First-principles data

crystal & space group & case & method & remark & result \\
\hline
CdAl$_{4}$As$_{4}$Se & No. 8 & - & MACE-MPA-0 (machine-learned potential) & - & average volume per atom 24 Å^3/atom \\
V-Rh compound V$_{4}$Rh$_{5}$ & No. 139 & - & PET-OMat-S (machine-learned potential) & doubtful: the cell is unstable against strain in DFT & incompressibility 215 GPa \\
NaCaClBr2 & Cmcm & - & r²SCAN+D3(BJ) & - & harmonic mean of the directional hole effective masses 1.423 m₀ \\
Ga-Sn compound Ga$_{6}$Sn & No. 125 & (101) slab, 11.8 Å thick & mBEEF & doubtful: it includes the strain energy of another functional's geometry & surface energy σ 0.5 J/m2 \\
La-Pt-Pd-In compound LaPtPdIn & No. 160 & - & PET-OMat-S (machine-learned potential) & - & lowest zone-center optical phonon frequency (negative if imaginary) 69.15 1/cm \\
Ru-Al compound RuAl$_{8}$ & No. 139 & (001) slab, 7.8 Å thick & HSE06 hybrid DFT & - & workfunction 4.4 eV \\
Y-Ti-Ru compound YTi$_{2}$Ru$_{3}$ & No. 123 & (110) slab, 6.6 Å thick & BLYP & - & workfunction 3.3 eV \\
Sr2Au4InSi3 & P-4m2 & - & r²SCAN-L & - & density of electronic states g(E) within roughly 0.4 eV on either side of the Fermi level 0.398 states/eV per atom \\
K4W2OCl10 & I4/mmm & - & r²SCAN+SOC & - & density of electronic states g(E) within roughly 0.4 eV on either side of the Fermi level 0.519 states/eV per atom \\
Cr-Co-Zn compound CrCo$_{2}$Zn$_{2}$ & No. 139 & - & HISS & - & density of electronic states g(E) within roughly 0.4 eV on either side of the Fermi level 0.398 states/eV per atom \\
YScN2 & I41/amd & (110) surface, 6.6 Å film & r²SCAN+D3(BJ)-ATM & - & surface energy σ 2.4 J/m2 \\
Ba-Mg-Au-Al compound BaMgAu$_{2}$Al$_{2}$ & No. 164 & (11-20) slab, 9.0 Å thick & r²SCAN+D4 & - & calculated band gap E$_{g}$ 0.0 eV \\
Cd$_{3}$Zn$_{5}$S$_{5}$Se$_{3}$ & No. 6 & Hg$_{\mathrm{Zn}}$ (site 3 of 5), 1 of 10 replaced & r2SCAN meta-GGA & - & unit-cell edge length a 6.979 angstrom; cell length b 4.020 angstrom; c lattice constant 13.44 angstrom; average distance from the dopant site to its 4 nearest neighbors 2.565 angstrom; relative change in mean atomic volume 1.666 % \\
Au-Ag-Sn compound Au$_{6}$AgSn$_{8}$ & No. 148 & (10-11) slab, 13.1 Å thick & DFT (PBEsol) & - & surface energy σ 0.5 J/m2 \\
vanadium nitride V$_{4}$N$_{3}$ & No. 139 & (100) slab, 4.0 Å thick & PBEsol+DMFT & - & maximum long-time d-shell magnetic moment in the paramagnetic phase 0.243 μ_B; highest instantaneous on-site magnetic moment of the d electrons 1.793 μ_B; ratio of the quasiparticle effective mass to the band mass 1.355 \\
lithium aluminum diselenide & No. 122 & - & PET-MAD-S 1.6 (machine-learned potential) & - & ΔE$_{f}$ -1.3 eV atom⁻¹ \\
La-Sc-In compound LaScIn & No. 129 & Cd$_{\mathrm{In}}$, 1 of 8 replaced & SOGGA & - & density of electronic states g(E) within roughly 0.4 eV on either side of the Fermi level 1.248 states/eV per atom \\
In$_{3}$Ga$_{2}$As$_{3}$Sb$_{2}$ & No. 22 & - & HSE12 & - & calculated width of the largest electronic gap close to E$_{F}$ 0.510 eV; calculated E$_{LUMO}$ − E$_{HOMO}$ 0.510 eV \\
Cs$_{2}$Sr$_{2}$AsBi & No. 99 & - & evGW0@r²SCAN & - & calculated width of the largest electronic gap close to E$_{F}$ 1.673 eV; calculated E$_{LUMO}$ − E$_{HOMO}$ 1.673 eV \\
NiAs-type ScTe & P63/mmc & (11-20) surface, 18.2 Å film & DFT (PBEsol) & - & surface energy σ 0.8 J/m2 \\
Mg2AgInS4 & Cm & (010) surface, 4.1 Å film & HSE06 hybrid DFT & - & surface energy σ 0.4 J/m2 \\
niobium disilicide & No. 151 & Zr$_{\mathrm{Nb}}$, 1 of 9 replaced & r2SCAN meta-GGA & - & density of electronic states g(E) within roughly 0.4 eV on either side of the Fermi level 0.286 states/eV per atom \\
TaWSe4 & Pmma & neutral W vacancy, 24-atom cell, from the pure elements & rev-vdW-DF2 & doubtful: it includes the strain energy of another functional's geometry & formation energy 3.2 eV \\
Cs$_{2}$Rb$_{2}$OAt$_{2}$ (100) & No. 139 & 5.7 Å thick & r²SCAN+D4 & - & valence band maximum below the vacuum level 3.1 eV \\
Pb$_{3}$TeO$_{4}$I$_{2}$ (010) & No. 38 & 5.7 Å thick & HSE06 hybrid DFT & - & calculated minimum direct band gap 3.022 eV \\
YPdBC & P4/nmm & neutral B-on-C antisite, 32-atom cell, from the pure elements & r²SCAN+rVV10 & - & formation energy 1.3 eV \\
indium aluminum antimonide In$_{3}$AlSb$_{4}$ & No. 160 & - & DD-r²SCANH & - & calculated width of the largest electronic gap close to E$_{F}$ 0.706 eV; calculated E$_{LUMO}$ − E$_{HOMO}$ 0.706 eV \\
platinum zinc silicide Pt$_{2}$ZnSi$_{2}$ & No. 12 & (110) slab, 8.2 Å thick & HSE06 hybrid DFT & - & density of electronic states g(E) within roughly 0.2 eV on either side of the Fermi level 0.185 states/eV per atom \\
Zr-Co-Al compound ZrCo$_{2}$Al & No. 221 & - & r2SCAN meta-GGA & - & density of electronic states g(E) within roughly 0.4 eV on either side of the Fermi level 0.431 states/eV per atom; spin polarization near the Fermi level 34.46 %; isotropic shear modulus μ (Hill approximation) 79.63 GPa; isotropic Young's modulus in the Voigt–Reuss–Hill (VRH) scheme 203.2 GPa; elastic constant C$_{11}$ 255.4 GPa; elastic constant C$_{12}$ 99.04 GPa \\
yttrium tungsten oxide Y$_{3}$WO$_{7}$ & No. 20 & S$_{\mathrm{O}}$ (site 2 of 5), 1 of 28 replaced & HSEsol & - & density of electronic states g(E) within roughly 0.4 eV on either side of the Fermi level 0.002 states/eV per atom \\
Zr$_{2}$NbCN$_{2}$ (001) & No. 139 & 13.7 Å thick & DFT (PBEsol) & - & calculated band gap E$_{g}$ 0.0 eV \\
rhenium dioxytrifluoride & No. 14 & W$_{\mathrm{Re}}$, 1 of 8 replaced & rVV10 & - & net μ$_{spin}$ per cell 1 μ_B; largest local magnetic moment (spin contribution) 0.520 μ_B \\